Ni15AgB8 [Imm2]
functional: r2SCAN+SOC
electronic DOS in a window of about ±0.4 eV centered on the Fermi energy: 0.584 states/eV per atom

Si₄CSnGe₂ [Cm, monoclinic]
functional: HSE
electronic DOS in a window of about ±0.4 eV centered on the Fermi energy: 0.082 states/eV per atom

Ti6O [P-31c], C substituting for O, 1 in 6
functional: HSE03
electronic DOS in a window of about ±0.4 eV centered on the Fermi energy: 0.502 states/eV per atom

PtPd₂Cu₉ [P4/mmm, tetragonal], neutral v_Cu (site 4 of 4), calculated in a cell of 48 atoms
functional: GGA-PBEsol
electronic DOS in a window of about ±0.4 eV centered on the Fermi energy: 0.441 states/eV per atom

SrRhAs [P63/mmc], Y substituting for Sr, 1 in 8
functional: HISS
remark: doubtful: the cells may differ in a second way, such as a distortion that only some of them made, so their differences needn't come from the stated change
electronic DOS in a window of about ±0.4 eV centered on the Fermi energy: 0.474 states/eV per atom

In₃Ga₃N₅As [Cm, monoclinic], S_N (site 4 of 5), on 1 of 15 sublattice sites
functional: r2SCAN-L
electronic DOS in a window of about ±0.4 eV centered on the Fermi energy: 0.091 states/eV per atom

TiPd₁₄Sn [P4/mmm, tetragonal], neutral v_Pd (site 5 of 5), calculated in a cell of 32 atoms
functional: GGA-PBEsol
electronic DOS in a window of about ±0.4 eV centered on the Fermi energy: 0.987 states/eV per atom

NbVC [P3m1], neutral C vacancy (next to 6 V), 36-atom cell
functional: r2SCAN+SOC
electronic DOS in a window of about ±0.4 eV centered on the Fermi energy: 0.639 states/eV per atom

ScW₂Al₄ [I4/mmm, tetragonal]
functional: GGA-PBEsol
electronic DOS in a window of about ±0.4 eV centered on the Fermi energy: 0.467 states/eV per atom

Co₄Ni₃Ag [P2/m, monoclinic], neutral Ni_Ag, calculated in a cell of 32 atoms
functional: r2SCAN+rVV10
electronic DOS in a window of about ±0.4 eV centered on the Fermi energy: 0.915 states/eV per atom
spin polarization near EF: -70.22 %
net spin magnetic moment per cell: 39.4 μB
maximum spin magnetic moment on a single atom: 2.042 μB

ZnInPO [Pmc2₁, orthorhombic]
functional: GGA-PBEsol
electronic DOS in a window of about ±0.4 eV centered on the Fermi energy: 0.104 states/eV per atom

K3Mn2O8 [R-3m], neutral O vacancy (2-fold site), 26-atom cell
functional: r²SCAN
electronic DOS in a window of about ±0.4 eV centered on the Fermi energy: 0.394 states/eV per atom
spin polarization near EF: 97.95 %
net spin magnetic moment per cell: 4 μB

antiperovskite Ni₃InN, Zn_In, on 1 of 8 sublattice sites
functional: optPBE-vdW
electronic DOS in a window of about ±0.4 eV centered on the Fermi energy: 0.547 states/eV per atom

Y₃Zn₂Al₇ [R-3m, rhombohedral], neutral Al_Zn, calculated in a cell of 48 atoms
functional: r²SCAN
remark: doubtful
electronic DOS in a window of about ±0.4 eV centered on the Fermi energy: 0.328 states/eV per atom

Zr₂Ti₃Ni₂ [C2/m, monoclinic], Co_Ni, on 1 of 8 sublattice sites
functional: GGA-PBEsol
electronic DOS in a window of about ±0.4 eV centered on the Fermi energy: 1.176 states/eV per atom

hexagonal Ni₃Sn, Au_Sn, on 1 of 6 sublattice sites
functional: r²SCAN
electronic DOS in a window of about ±0.4 eV centered on the Fermi energy: 1.140 states/eV per atom

Hf2Pt9Ga [P4/mmm], neutral Pt vacancy (site 1 of 4), 24-atom cell
functional: N12
electronic DOS in a window of about ±0.4 eV centered on the Fermi energy: 0.415 states/eV per atom

Co₃NiP₄ [Pm, monoclinic], Au_Co (site 1 of 3), on 1 of 12 sublattice sites
functional: r²SCAN
electronic DOS in a window of about ±0.4 eV centered on the Fermi energy: 0.519 states/eV per atom

Sr₂Rh₅Zn₅ [Pmmm, orthorhombic]
functional: r2SCAN+D3(BJ)-ATM+SOC
electronic DOS in a window of about ±0.4 eV centered on the Fermi energy: 0.567 states/eV per atom

Si5C [P2/m], neutral Si interstitial, 24-atom cell
functional: GFN1-xTB (tight binding)
electronic DOS in a window of about ±0.4 eV centered on the Fermi energy: 0.241 states/eV per atom

Sr₂RuRhGe₂ [P-4m2, tetragonal], neutral Rh_Ge, calculated in a cell of 24 atoms
functional: r²SCAN
electronic DOS in a window of about ±0.4 eV centered on the Fermi energy: 0.492 states/eV per atom

Hf₃Zr₃CN₃ [Cm, monoclinic], neutral Zr_Hf (next to 3 C and 3 N), calculated in a cell of 30 atoms
functional: r²SCAN
electronic DOS in a window of about ±0.4 eV centered on the Fermi energy: 0.478 states/eV per atom

Sc₄AgCu [P4/mmm, tetragonal]
functional: GGA-PBEsol
electronic DOS in a window of about ±0.4 eV centered on the Fermi energy: 1.318 states/eV per atom
spin polarization near EF: 6.34 %
maximum spin magnetic moment on a single atom: 0.270 μB

NpSi₃ [P4/mmm, tetragonal], neutral v_Si (site 1 of 2), calculated in a cell of 32 atoms
functional: LDA
electronic DOS in a window of about ±0.4 eV centered on the Fermi energy: 1.295 states/eV per atom
net spin magnetic moment per cell: 0.000 μB
maximum spin magnetic moment on a single atom: 2.275 μB